Computed values

Experiment gives bulk TiO2 (anatase, I41/amd) a smallest direct gap of 3.5 eV. We ran PBE on the (110) surface plane of bronze-phase titania (slab thickness = 3.6 Å) and found that its calculated minimum direct energy gap is 3.201 eV.
We ran vdW-DF-cx on an isolated sheet of MoSSe (P-3m1) (number of layers: 2) and found that its electron affinity (EA) is 3.76 eV.
When a Re atom occupying a Ta lattice site (Re_Ta) in Li2TaNbO6 (R3) (1 out of 4) is calculated with PBEsol, the total spin moment per cell is 1.999 μ_B.
When Sn2GeSiO8 (C2) is calculated with PBE (remark: doubtful), the mh* (harmonic average over directions) is 4.629 m_0.
When Ga3ScAl2N6 (P31m) is calculated with HSE06, the calculated largest gap near EF is 3.892 eV and the calculated energy gap between occupied and unoccupied states is 3.892 eV.
We ran PBEsol on a B atom occupying a C lattice site (B_C) (site 4 of 4) in ordered Ge0.25Si0.75C (P3m1) (1 out of 16) and found that its lattice parameter a is 3.123 angstrom, its lattice constant c is 10.28 angstrom, its average nearest-neighbor distance at the 4-coordinate dopant site is 1.955 angstrom and its lattice volume change on a per-atom basis is 1.352 %.
We ran PBE on O substituting for N (next to 3 Hf and 3 Zr) in Hf2Zr2CN3 (R-3m) (1 in 12) and found that its lattice parameter a is 3.252 angstrom, its lattice constant c is 31.89 angstrom, its average nearest-neighbor distance at the 6-coordinate dopant site is 2.378 angstrom and its lattice volume change on a per-atom basis is 0.121 %.
When the (110) surface plane of B20 nickel monosilicide (slab thickness = 9.5 Å) is calculated with r2SCAN, the E_surf is 1.05 J/m2.
We ran MACE-MPA-0 (machine-learned potential) on Cd substituting for Al (site 1 of 2) in C14 ZrAl2 (P63/mmc) (1 in 24) and found that its energy of substitution is 0.93 eV.
We ran r2SCAN on a Mo atom occupying a Hf lattice site (Mo_Hf) in HfZrCN (P3m1) (1 out of 9) and found that its mean density of states in a window of roughly ±0.4 eV centred on EF is 0.285 states/eV per atom.
We ran PBEsol on N substituting for O (site 5 of 6) in W3MoO12 (P4mm) (8.33% N) (remark: doubtful) and found that its maximum site-projected spin moment is 0.150 μ_B.
Measurements on bulk CaF2 (fluorite, Fm-3m) find a smallest direct gap of 11.7 eV (single crystal, Γ15-Γ1 interband transition, above exciton peak, reflection spectra). When the (010) surface plane of calcium fluoride (CaF2) (Pmc2_1) (slab thickness = 16.7 Å) is calculated with HSE06@PBE, the calculated minimum direct energy gap is 8.051 eV.
We ran PBEsol on the (001) surface plane of Pt2Mo-type VNi2 (slab thickness = 7.4 Å) and found that its calculated band gap is 0.00 eV.
When the (110) surface plane of CoNiCdGe (P4mm) (slab thickness = 4.0 Å) is calculated with PBEsol, the E_surf is 1.36 J/m2.
When the (010) surface plane of FeCoB2 (Pmc2_1) (slab thickness = 11.8 Å) is calculated with PBE, the mean distance to the closest neighbouring atom is 1.928 angstrom, the slab thickness between the outermost nuclei is 10.78 angstrom and the shortest interatomic distance is 1.678 angstrom.
When the (010) surface of ZrTiSi4 (Amm2) (7.2 Å film) is calculated with PBE, the mean density of states in a window of roughly ±0.2 eV centred on EF is 0.626 states/eV per atom.